[r2SCAN] YMnPt₆ [No. 123], palladium at the platinum position (PdPt) (next to 8 Pt and 4 Y), 1 in every 24 substituted: electronic density of states near the Fermi level (within about 0.4 eV) = 0.692 states/eV per atom, spin polarisation near the Fermi level = 5.85 %, total spin moment per cell = 18.59 Bohr magnetons, maximum site-projected spin moment = 4.209 Bohr magnetons
[PBEsol] Ba2InTe4 [P21/m]: calculated E_gap = 0.0 eV
[r2SCAN] In3AlAs4 [Pm], Zn substituting for Al (site 1 of 2), 1 in 4: lattice parameter along the a axis = 8.523 Å, unit-cell edge length b = 4.243 Å, c-axis lattice parameter = 11.91 Å, mean distance between the dopant and its 4 nearest neighbours = 2.488 Å, per-atom volume change ΔV/V_0 = -0.214 %
[r2SCAN] MnBi₂Te₄ [No. 2], neutral missing manganese atom (VMn) (site 2 of 2), 28-atom simulation cell, with respect to the elemental phases (remark: not the ground state): formation enthalpy = 2.0 eV
[r2SCAN] ordered GaP₀.₈₇₅As₀.₁₂₅ [No. 42], cadmium at the gallium position (CdGa) (site 4 of 4), 1 in every 24 substituted: calculated largest energy gap near the Fermi level = 1.705 eV, calculated HOMO-LUMO gap = 0.000 eV
[r2SCAN] YPt5Pd2 [Pbam]: electronic density of states near the Fermi level (within about 0.4 eV) = 0.992 states/eV per atom
[PBEsol] MgCuP [No. 216], (1 1 0) facet, 6.1 Å thick layer: surface energy γ = 0.9 J m-2
[MS-B86bl] MgNiZn11 [P-1], neutral O interstitial, 26-atom cell, from the pure elements (remark: doubtful: it includes the strain energy of another functional's geometry): formation enthalpy = -1.3 eV
[HSE06@PBE] SrSO₃ (strontium sulfite) [No. 11], (0 1 0) facet, 5.3 Å thick layer: CBM depth below vacuum = 1.3 eV
[LDA] Si₂CGe [No. 12], (0 1 0) facet, 8.8 Å thick layer (remark: doubtful: it includes the strain energy of another functional's geometry): surface energy γ = 1.2 J m-2
[HSE06] Hf₅Te₄ [No. 87]: electronic density of states near the Fermi level (within about 0.2 eV) = 0.492 states/eV per atom
[HSE06] Zn2In3MnS8 [R-3m]: magnetic moment per atom = 0.3 μB/atom
[PET-MAD-S 1.6 (machine-learned potential)] NbPdZn₂ [No. 123], (1 1 0) facet, 6.1 Å thick layer: surface energy γ = 1.7 J m-2
[HSE06] Au₅Ag₄Zn₄ [No. 2], neutral silver antisite on the gold site (AgAu) (next to 3 Ag, 4 Au and 5 Zn), 26-atom simulation cell, with respect to the elemental phases (remark: doubtful: it includes the strain energy of another functional's geometry): formation enthalpy = 0.2 eV
[vdW-DF-C09] Pt₅Ag [No. 65], (1 0 0) facet, 7.9 Å thick layer (remark: doubtful: it includes the strain energy of another functional's geometry): surface energy γ = 2.3 J m-2
[optPBE-vdW] BaPt₃ [No. 166], (112̄0) facet, 9.1 Å thick layer: work function = 4.1 eV
[MS0] U₂CoPtSn [No. 26] (remark: doubtful): electronic density of states near the Fermi level (within about 0.4 eV) = 1.752 states/eV per atom, spin polarisation near the Fermi level = 60.86 %, maximum site-projected spin moment = 1.727 Bohr magnetons
[r2SCAN+rVV10] W3MoSSe7 [Pm], neutral Se vacancy (site 2 of 7), 24-atom cell: average nearest-neighbor outward relaxation at the defect site = -0.057 Å, largest displacement magnitude among host-lattice atoms = 0.069 Å
[HSE06] ordered Sc₀.₅In₀.₃₇₅Al₀.₁₂₅N [No. 160]: calculated largest energy gap near the Fermi level = 2.169 eV, calculated HOMO-LUMO gap = 2.169 eV
[HSE06] Ni₂CuIn [No. 119], (1 0 0) facet, 3.7 Å thick layer (remark: doubtful: it includes the strain energy of another functional's geometry): surface energy γ = 1.4 J m-2
[MACE-MPA-0 (machine-learned potential)] Y₄Ru₃Rh [No. 123], silver at the ruthenium position (AgRu) (site 2 of 3), 1 in every 12 substituted: substitution energy = -0.5 eV
[MACE-MPA-0 (machine-learned potential)] D0c Pt₃Al, titanium at the aluminum position (TiAl), 1 in every 8 substituted: substitution energy = -0.7 eV
[HSE06] Hg₃ZrS₂Cl₆ [No. 14], cadmium at the mercury position (CdHg) (site 1 of 2), 1 in every 6 substituted: calculated largest energy gap near the Fermi level = 3.941 eV, calculated HOMO-LUMO gap = 3.941 eV
[LDA] Ba₆Au₃Cu₉Zn₂As₁₀ [No. 3], far configuration: electronic density of states near the Fermi level (within about 0.4 eV) = 0.320 states/eV per atom